DFT results

When tetragonal ZrRhCu$_{2}$ (I$\bar{4}$m2) is calculated with r2SCAN, the field gradient Vzz (Zr) is -2.88 ×10²¹ V/m², the field gradient's asymmetry (Zr) is 0.00, the quadrupole coupling size (Zr) is 12.3 MHz, the highest NQR line (Zr) is 3.68 MHz, the field gradient Vzz (Rh) is 1.07 ×10²¹ V/m² and the field gradient's asymmetry (Rh) is 0.00.
We ran r2SCAN on tetragonal Zr$_{5}$PdZn$_{4}$ (P4/mmm) and found that its field gradient Vzz (Pd) is -6.96 ×10²¹ V/m², its field gradient's asymmetry (Pd) is 0.00, its quadrupole coupling size (Pd) is 111 MHz and its highest NQR line (Pd) is 33.3 MHz.
We ran r2SCAN+rVV10 on rhombohedral Sr$_{2}$PbUS$_{6}$ (R3) and found that its field gradient Vzz (Pb) is 2.54 ×10²¹ V/m² and its field gradient's asymmetry (Pb) is 0.00.
We ran r2SCAN+rVV10 on rhombohedral YIn$_{2}$GaI$_{6}$ (R3) and found that its field gradient Vzz (Y) is 0.38 ×10²¹ V/m², its field gradient's asymmetry (Y) is 0.00, its field gradient Vzz (Ga) is 0.70 ×10²¹ V/m², its field gradient's asymmetry (Ga) is 0.00, its quadrupole coupling size (Ga) is 2.91 MHz and its highest NQR line (Ga) is 1.46 MHz.
When triclinic C$_{13}$H$_{12}$ClNO (P$\bar{1}$) is calculated with r2SCAN+rVV10, the field gradient Vzz (O) is 14.8 ×10²¹ V/m², the field gradient's asymmetry (O) is 0.87, the quadrupole coupling size (O) is 9.18 MHz, the highest NQR line (O) is 2.48 MHz, the field gradient Vzz (N) is -8.41 ×10²¹ V/m² and the field gradient's asymmetry (N) is 0.29.
We ran r2SCAN on Mg3Rh3Sn (R-3m) and found that its field gradient Vzz (Sn) is 14.7 ×10²¹ V/m² and its field gradient's asymmetry (Sn) is 0.00.
When hexagonal gadolinium trihydride (GdH$_{3}$) (P6$_{3}$/mmc) is calculated with r2SCAN, the field gradient Vzz (Gd) is 8.67 ×10²¹ V/m², the field gradient's asymmetry (Gd) is 0.01, the quadrupole coupling size (Gd) is 266 MHz and the highest NQR line (Gd) is 133 MHz.
We ran r2SCAN on hexagonal HfCoC (P$\bar{6}$2m) and found that its field gradient Vzz (Hf) is -2.57 ×10²¹ V/m², its field gradient's asymmetry (Hf) is 0.03, its quadrupole coupling size (Hf) is 209 MHz, its highest NQR line (Hf) is 44.8 MHz, its field gradient Vzz (Co) is -0.56 ×10²¹ V/m² and its field gradient's asymmetry (Co) is 0.00.
When monoclinic SrCa$_{2}$CoF$_{8}$ (P2/m) is calculated with r2SCAN+U, the field gradient Vzz (Sr) is -1.34 ×10²¹ V/m², the field gradient's asymmetry (Sr) is 0.61, the quadrupole coupling size (Sr) is 9.88 MHz, the highest NQR line (Sr) is 1.60 MHz, the field gradient Vzz (Ca) is 0.80 ×10²¹ V/m² and the field gradient's asymmetry (Ca) is 0.26.
We ran r2SCAN on orthorhombic TiCrB$_{3}$ (Cmcm) and found that its field gradient Vzz (Ti) is 1.35 ×10²¹ V/m², its field gradient's asymmetry (Ti) is 0.86, its quadrupole coupling size (Ti) is 8.09 MHz, its highest NQR line (Ti) is 1.60 MHz, its field gradient Vzz (Cr) is -2.67 ×10²¹ V/m² and its field gradient's asymmetry (Cr) is 0.43.
We ran r2SCAN on hexagonal Gd$_{3}$Mg$_{3}$InGa$_{2}$ (P$\bar{6}$2m) and found that its field gradient Vzz (Gd) is 12.6 ×10²¹ V/m², its field gradient's asymmetry (Gd) is 0.96, its quadrupole coupling size (Gd) is 388 MHz, its highest NQR line (Gd) is 222 MHz, its field gradient Vzz (Mg) is -0.24 ×10²¹ V/m² and its field gradient's asymmetry (Mg) is 0.87.
When monoclinic RbMnCmWO$_{6}$ (P2$_{1}$) is calculated with r2SCAN+U, the field gradient Vzz (Rb) is -2.77 ×10²¹ V/m², the field gradient's asymmetry (Rb) is 0.99, the quadrupole coupling size (Rb) is 8.94 MHz, the highest NQR line (Rb) is 5.15 MHz, the field gradient Vzz (Mn) is 5.78 ×10²¹ V/m² and the field gradient's asymmetry (Mn) is 0.20.
When rhombohedral Ba$_{2}$Mg$_{12}$Al$_{5}$ (R$\bar{3}$m) is calculated with r2SCAN, the field gradient Vzz (Ba) is -0.27 ×10²¹ V/m², the field gradient's asymmetry (Ba) is 0.00, the quadrupole coupling size (Ba) is 1.52 MHz and the highest NQR line (Ba) is 0.760 MHz.
When tetragonal MgInAl$_{2}$ (P4mm) is calculated with r2SCAN, the field gradient Vzz (Mg) is 0.06 ×10²¹ V/m², the field gradient's asymmetry (Mg) is 0.00, the quadrupole coupling size (Mg) is 0.272 MHz, the highest NQR line (Mg) is 0.081 MHz, the field gradient Vzz (In) is -1.31 ×10²¹ V/m² and the field gradient's asymmetry (In) is 0.00.
We ran r2SCAN on monoclinic VMo$_{2}$ (C2/m) and found that its field gradient Vzz (V) is 0.28 ×10²¹ V/m², its field gradient's asymmetry (V) is 0.62, its quadrupole coupling size (V) is 0.351 MHz and its highest NQR line (V) is 0.072 MHz.
When LaZn2Al (Cmcm) is calculated with r2SCAN, the field gradient Vzz (La) is 2.88 ×10²¹ V/m², the field gradient's asymmetry (La) is 0.92, the quadrupole coupling size (La) is 14.4 MHz, the highest NQR line (La) is 2.80 MHz, the field gradient Vzz (Zn) is -2.26 ×10²¹ V/m² and the field gradient's asymmetry (Zn) is 0.12.
We ran r2SCAN on In2RhNi (P4/mmm) and found that its field gradient Vzz (In) is -4.87 ×10²¹ V/m², its field gradient's asymmetry (In) is 0.61, its quadrupole coupling size (In) is 91.0 MHz and its highest NQR line (In) is 14.7 MHz.
When SrSnTe2 (P21/c) is calculated with r2SCAN+rVV10, the field gradient Vzz (Sr) is 0.58 ×10²¹ V/m², the field gradient's asymmetry (Sr) is 0.41, the quadrupole coupling size (Sr) is 4.28 MHz, the highest NQR line (Sr) is 0.703 MHz, the field gradient Vzz (Sn) is -2.41 ×10²¹ V/m² and the field gradient's asymmetry (Sn) is 0.63.
We ran r2SCAN+rVV10 on C8H11CdN9O10 (P-1) and found that its field gradient Vzz (Cd) is -7.20 ×10²¹ V/m² and its field gradient's asymmetry (Cd) is 0.16.
We ran r2SCAN on tetragonal Ca$_{2}$CuAu$_{4}$Ge$_{3}$ (P$\bar{4}$m2) and found that its field gradient Vzz (Ca) is 0.33 ×10²¹ V/m², its field gradient's asymmetry (Ca) is 0.03, its quadrupole coupling size (Ca) is 0.328 MHz, its highest NQR line (Ca) is 0.070 MHz, its field gradient Vzz (Cu) is 2.65 ×10²¹ V/m² and its field gradient's asymmetry (Cu) is 0.00.
When Pd2AgAl (P4/mmm) is calculated with r2SCAN, the field gradient Vzz (Al) is -0.70 ×10²¹ V/m², the field gradient's asymmetry (Al) is 0.00, the quadrupole coupling size (Al) is 2.50 MHz and the highest NQR line (Al) is 0.749 MHz.
When orthorhombic Ti$_{3}$VRu$_{4}$ (Pmmm) is calculated with r2SCAN, the field gradient Vzz (V) is 2.09 ×10²¹ V/m², the field gradient's asymmetry (V) is 0.11, the quadrupole coupling size (V) is 2.63 MHz and the highest NQR line (V) is 0.563 MHz.
We ran r2SCAN on hexagonal Y$_{3}$NiAl$_{3}$Sn$_{2}$ (P$\bar{6}$2m) and found that its field gradient Vzz (Y) is -0.74 ×10²¹ V/m², its field gradient's asymmetry (Y) is 0.18, its field gradient Vzz (Ni) is 1.30 ×10²¹ V/m², its field gradient's asymmetry (Ni) is 0.00, its quadrupole coupling size (Ni) is 5.10 MHz and its highest NQR line (Ni) is 2.55 MHz.
We ran r2SCAN on orthorhombic NiAl$_{2}$Si (Pnma) and found that its field gradient Vzz (Ni) is -1.72 ×10²¹ V/m², its field gradient's asymmetry (Ni) is 0.04, its quadrupole coupling size (Ni) is 6.75 MHz, its highest NQR line (Ni) is 3.38 MHz, its field gradient Vzz (Al) is -2.36 ×10²¹ V/m² and its field gradient's asymmetry (Al) is 0.72.
When monoclinic CsRb$_{3}$Cd$_{2}$Ge$_{2}$ (Pm) is calculated with r2SCAN, the field gradient Vzz (Cs) is -5.02 ×10²¹ V/m², the field gradient's asymmetry (Cs) is 0.16, the quadrupole coupling size (Cs) is 0.416 MHz, the highest NQR line (Cs) is 0.089 MHz, the field gradient Vzz (Cd) is -26.3 ×10²¹ V/m² and the field gradient's asymmetry (Cd) is 0.25.
When orthorhombic Hf$_{5}$Ru$_{6}$Ga (Immm) is calculated with r2SCAN, the field gradient Vzz (Ga) is 0.21 ×10²¹ V/m², the field gradient's asymmetry (Ga) is 0.43, the quadrupole coupling size (Ga) is 0.867 MHz and the highest NQR line (Ga) is 0.447 MHz.
We ran r2SCAN+rVV10 on C12H16Cl2N2Si (P-1) and found that its field gradient Vzz (N) is -4.85 ×10²¹ V/m², its field gradient's asymmetry (N) is 0.05, its quadrupole coupling size (N) is 2.39 MHz, its highest NQR line (N) is 1.82 MHz, its field gradient Vzz (Si) is -12.4 ×10²¹ V/m² and its field gradient's asymmetry (Si) is 0.23.
We ran r2SCAN on HgCu4Ce (F-43m) and found that its field gradient Vzz (Cu) is -5.13 ×10²¹ V/m², its field gradient's asymmetry (Cu) is 0.01, its quadrupole coupling size (Cu) is 27.3 MHz and its highest NQR line (Cu) is 13.6 MHz.
We ran r2SCAN on monoclinic KCoC$_{4}$O$_{4}$ (C2/c) and found that its field gradient Vzz (K) is 1.72 ×10²¹ V/m², its field gradient's asymmetry (K) is 0.65, its quadrupole coupling size (K) is 2.51 MHz, its highest NQR line (K) is 1.34 MHz, its field gradient Vzz (Co) is 0.98 ×10²¹ V/m² and its field gradient's asymmetry (Co) is 0.54.
We ran r2SCAN on tetragonal La$_{2}$NiRh$_{4}$P$_{3}$ (P$\bar{4}$m2) and found that its field gradient Vzz (La) is -0.51 ×10²¹ V/m², its field gradient's asymmetry (La) is 0.66, its quadrupole coupling size (La) is 2.52 MHz, its highest NQR line (La) is 0.516 MHz, its field gradient Vzz (Ni) is 1.79 ×10²¹ V/m² and its field gradient's asymmetry (Ni) is 0.00.
We ran r2SCAN on monoclinic RbCO$_{2}$F (P2$_{1}$/m) and found that its field gradient Vzz (Rb) is 3.34 ×10²¹ V/m², its field gradient's asymmetry (Rb) is 0.73, its quadrupole coupling size (Rb) is 10.8 MHz, its highest NQR line (Rb) is 5.85 MHz, its field gradient Vzz (C) is -3.80 ×10²¹ V/m² and its field gradient's asymmetry (C) is 0.12.
We ran r2SCAN on YPd2Ga2 (I4/mmm) and found that its field gradient Vzz (Y) is 7.45 ×10²¹ V/m², its field gradient's asymmetry (Y) is 0.00, its field gradient Vzz (Pd) is -2.73 ×10²¹ V/m², its field gradient's asymmetry (Pd) is 0.00, its quadrupole coupling size (Pd) is 43.5 MHz and its highest NQR line (Pd) is 13.0 MHz.